* elementary step CH3CH2OH* + F* ⟶ CH3CH2O* + HF* on F-precovered Rh(111) at 9.9 F per nm², 1.01 nm² surface supercell: r²SCAN+rVV10//rev-vdW-DF2 (remark: the same calculation in rev-vdW-DF2 missed its lab check on clean surfaces' barriers; the slab's lower magnetic state isn't used) barrier height from the separately adsorbed reactants 0.77 eV
* reaction Mo(CH2CHCH2)Cp(CO)2* + O* → Mo(CH2CCH2)Cp(CO)2* + OH* on Mo(111): optB88-vdW//rev-vdW-DF2 (remark: the same calculation in rev-vdW-DF2 missed its lab check) barrier height from the separately adsorbed reactants 1.51 eV
* surface reaction ZrI4* + AlI3* → AlI4* + ZrI3* on Al-terminated D0_23-ZrAl3(110): RPBE//rev-vdW-DF2 (remark: the path's real top is probably higher; only an estimate, as no saddle converged; further bonds break past the saddle) barrier height from the separately adsorbed reactants 1.03 eV
* reaction Ir(EtCp)(cod)* + O* → Ir(EtCp)* + cyclo[CH(O)CH2CH2CHCHCH2CH2CH]* on Ir(211), cod: 1,5-cyclooctadiene: rev-vdW-DF2 (remark: this method missed its lab check; an adsorbate's ring lies on the surface, and has nearly left its metal; the barrier may be far too high, as the path may not begin at the reactant's lowest pose; only an estimate, as no saddle converged) barrier height from the separately adsorbed reactants 2.76 eV